Task: estimate the r²SCAN result for Cd2MgSSe2 (P-3m1).
Answer: onset of the high-absorption region (α ≥ 10/μm) 2.991 eV, R at 589 nm 25.77 %, real part of the complex refractive index at 589 nm 3.061, imaginary part of the refractive index at 589 nm 0.040, real part of the complex refractive index at 193 nm 1.856 and imaginary part of the refractive index at 193 nm 1.851

Task: estimate the GGA-PBEsol result for the lead hafnium tin oxide Pb2HfSnO6 (P4/mmm).
Answer: onset of the high-absorption region (α ≥ 10/μm) 3.415 eV, R at 589 nm 21.89 %, real part of the complex refractive index at 589 nm 2.758, imaginary part of the refractive index at 589 nm 0.000, real part of the complex refractive index at 193 nm 2.112 and imaginary part of the refractive index at 193 nm 2.125

Task: estimate the GGA-PBEsol result for ZnGeP2 (zinc germanium phosphide) (Fdd2).
Answer: onset of the high-absorption region (α ≥ 10/μm) 1.957 eV, R at 589 nm 44.58 %, real part of the complex refractive index at 589 nm 4.803, real part of the complex refractive index at 193 nm 1.365 and imaginary part of the refractive index at 193 nm 2.626
Experiment gives ZnGeP2 (chalcopyrite, I-42d) a refractive index of 3.09.

Task: estimate the HSE12 result for ZnS (zinc sulfide) (P6_3/mmc).
Answer: onset of the high-absorption region (α ≥ 10/μm) 4.529 eV, R at 589 nm 13.52 %, real part of the complex refractive index at 589 nm 2.163, imaginary part of the refractive index at 589 nm 0.000, real part of the complex refractive index at 193 nm 2.896 and imaginary part of the refractive index at 193 nm 1.205
In experiments on ZnS (phase not stated), the refractive index is 2.37 (bulk value).

Q: What does GGA-PBEsol give for Ag2Bi2ZrO4Se2 (I4/mmm) ((001) biaxial strain, ε = +1.5%)?
A: The onset of the high-absorption region (α ≥ 10/μm) is 1.570 eV, the R at 589 nm is 36.86 %, the real part of the complex refractive index at 589 nm is 3.872, the real part of the complex refractive index at 193 nm is 1.904 and the imaginary part of the refractive index at 193 nm is 1.967.

Q: What does r²SCAN give for the cesium molybdenum oxide Cs3MoO8 (I-42m)?
A: The onset of the high-absorption region (α ≥ 10/μm) is 4.463 eV, the R at 589 nm is 9.110 %, the real part of the complex refractive index at 589 nm is 1.865, the imaginary part of the refractive index at 589 nm is 0.000, the real part of the complex refractive index at 193 nm is 2.017 and the imaginary part of the refractive index at 193 nm is 0.732.

Task: estimate the r²SCAN result for Bi2TeO6 (Cmce) (P = 3 GPa).
Answer: onset of the high-absorption region (α ≥ 10/μm) 3.451 eV, R at 589 nm 17.36 %, real part of the complex refractive index at 589 nm 2.429, imaginary part of the refractive index at 589 nm 0.001, real part of the complex refractive index at 193 nm 2.510 and imaginary part of the refractive index at 193 nm 1.337

Task: estimate the r2SCAN+rVV10 result for 2H-tungsten diselenide (+2.25% [1-100]/[11-20] shear strain).
Answer: onset of the high-absorption region (α ≥ 10/μm) 1.795 eV, R at 589 nm 38.63 %, real part of the complex refractive index at 589 nm 4.232, imaginary part of the refractive index at 589 nm 0.457, real part of the complex refractive index at 193 nm 1.825 and imaginary part of the refractive index at 193 nm 2.402
In the lab, unstrained WSe2 (P63/mmc) shows a refractive index of 4.5 (at 589 nm, only one index listed).

Q: What does r²SCAN give for Al2Te3 (aluminum telluride) (I4_1md)?
A: The onset of the high-absorption region (α ≥ 10/μm) is 3.191 eV, the R at 589 nm is 22.35 %, the real part of the complex refractive index at 589 nm is 2.793, the imaginary part of the refractive index at 589 nm is 0.000, the real part of the complex refractive index at 193 nm is 1.629 and the imaginary part of the refractive index at 193 nm is 2.264.

Task: estimate the r2SCAN0 result for AgYS2O8 (C2/m) (on the lattice of AgInS2O8).
Answer: onset of the high-absorption region (α ≥ 10/μm) 9.136 eV, R at 589 nm 5.295 %, real part of the complex refractive index at 589 nm 1.598, imaginary part of the refractive index at 589 nm 0.000, real part of the complex refractive index at 193 nm 1.725 and imaginary part of the refractive index at 193 nm 0.000

Task: estimate the r2SCANh result for N (nitrogen) (Immm) (P = 4.5 GPa).
Answer: onset of the high-absorption region (α ≥ 10/μm) 8.832 eV, R at 589 nm 4.417 %, real part of the complex refractive index at 589 nm 1.532, imaginary part of the refractive index at 589 nm 0.000, real part of the complex refractive index at 193 nm 1.671 and imaginary part of the refractive index at 193 nm 0.000
In experiments on N2 (solid) at ambient pressure, the refractive index is 1.22 (4 K).

Q: What does r2SCANh give for the calcium cadmium oxide Ca3CdO4 (Pmmm)?
A: The onset of the high-absorption region (α ≥ 10/μm) is 4.850 eV, the R at 589 nm is 10.31 %, the real part of the complex refractive index at 589 nm is 1.946, the imaginary part of the refractive index at 589 nm is 0.000, the real part of the complex refractive index at 193 nm is 2.361 and the imaginary part of the refractive index at 193 nm is 0.555.

Task: estimate the HSE12 result for PbBF5 (Pmn21) (on the lattice of BaBF5).
Answer: onset of the high-absorption region (α ≥ 10/μm) 7.550 eV, R at 589 nm 4.557 %, real part of the complex refractive index at 589 nm 1.543, imaginary part of the refractive index at 589 nm 0.000, real part of the complex refractive index at 193 nm 1.773 and imaginary part of the refractive index at 193 nm 0.000

Task: estimate the rev-vdW-DF2 result for CoCl3 (cobalt(III) chloride) (C2/m).
Answer: onset of the high-absorption region (α ≥ 10/μm) 1.355 eV, R at 589 nm 19.59 %, real part of the complex refractive index at 589 nm 2.361, imaginary part of the refractive index at 589 nm 0.670, real part of the complex refractive index at 193 nm 0.663 and imaginary part of the refractive index at 193 nm 0.233

Task: estimate the GGA-PBEsol result for reidite (ZrSiO4) (I41/a).
Answer: onset of the high-absorption region (α ≥ 10/μm) 4.441 eV, R at 589 nm 14.28 %, real part of the complex refractive index at 589 nm 2.215, imaginary part of the refractive index at 589 nm 0.000, real part of the complex refractive index at 193 nm 2.777 and imaginary part of the refractive index at 193 nm 0.648
Experiment gives ZrSiO4 (zircon) a refractive index of 1.923 (at 589 nm, 293 K, birefringent crystal).

Q: What does HSE give for cubic RbCdF3 (Pm-3m)?
A: The onset of the high-absorption region (α ≥ 10/μm) is 7.269 eV, the R at 589 nm is 3.293 %, the real part of the complex refractive index at 589 nm is 1.443, the imaginary part of the refractive index at 589 nm is 0.000, the real part of the complex refractive index at 193 nm is 1.599 and the imaginary part of the refractive index at 193 nm is 0.000.

Q: What does r²SCAN give for the barium zirconium titanium oxide Ba2ZrTiO6 (P4/mmm)?
A: The onset of the high-absorption region (α ≥ 10/μm) is 3.427 eV, the R at 589 nm is 17.01 %, the real part of the complex refractive index at 589 nm is 2.404, the imaginary part of the refractive index at 589 nm is 0.000, the real part of the complex refractive index at 193 nm is 2.350 and the imaginary part of the refractive index at 193 nm is 1.004.

Task: estimate the HSE result for Mg2HgZnS4 (Cm) (+1.5% biaxial strain in the (010) plane).
Answer: onset of the high-absorption region (α ≥ 10/μm) 3.569 eV, R at 589 nm 15.95 %, real part of the complex refractive index at 589 nm 2.330, imaginary part of the refractive index at 589 nm 0.001, real part of the complex refractive index at 193 nm 2.770 and imaginary part of the refractive index at 193 nm 0.896

Q: What does mTASK give for MgMoN2 (P63/mmc)?
A: The onset of the high-absorption region (α ≥ 10/μm) is 2.402 eV, the R at 589 nm is 34.26 %, the real part of the complex refractive index at 589 nm is 3.821, the imaginary part of the refractive index at 589 nm is 0.082, the real part of the complex refractive index at 193 nm is 2.964 and the imaginary part of the refractive index at 193 nm is 1.738.

Q: What does r2SCAN0 give for Pb3Te2Br2 (C2/m)?
A: The onset of the high-absorption region (α ≥ 10/μm) is 2.953 eV, the R at 589 nm is 27.37 %, the real part of the complex refractive index at 589 nm is 3.194, the imaginary part of the refractive index at 589 nm is 0.000, the real part of the complex refractive index at 193 nm is 0.981 and the imaginary part of the refractive index at 193 nm is 1.917.

Task: estimate the HSE result for La2PbSnO6 (R3).
Answer: onset of the high-absorption region (α ≥ 10/μm) 4.252 eV, R at 589 nm 12.38 %, real part of the complex refractive index at 589 nm 2.086, imaginary part of the refractive index at 589 nm 0.000, real part of the complex refractive index at 193 nm 2.304 and imaginary part of the refractive index at 193 nm 0.759

Task: estimate the r²SCAN result for the lanthanum lead hafnium oxide La2PbHfO6 (R3) (fixed La2PbTiO6 cell).
Answer: onset of the high-absorption region (α ≥ 10/μm) 3.673 eV, R at 589 nm 15.32 %, real part of the complex refractive index at 589 nm 2.286, imaginary part of the refractive index at 589 nm 0.000, real part of the complex refractive index at 193 nm 2.598 and imaginary part of the refractive index at 193 nm 1.375

Task: estimate the r²SCAN result for Cs2CdPH (P21/m).
Answer: onset of the high-absorption region (α ≥ 10/μm) 2.118 eV, R at 589 nm 26.68 %, real part of the complex refractive index at 589 nm 3.066, imaginary part of the refractive index at 589 nm 0.441, real part of the complex refractive index at 193 nm 1.230 and imaginary part of the refractive index at 193 nm 1.334

Q: What does TPSS give for HfPtS3Te (P3m1)?
A: The onset of the high-absorption region (α ≥ 10/μm) is 1.306 eV, the R at 589 nm is 37.18 %, the real part of the complex refractive index at 589 nm is 3.490, the imaginary part of the refractive index at 589 nm is 1.436, the real part of the complex refractive index at 193 nm is 1.915 and the imaginary part of the refractive index at 193 nm is 2.023.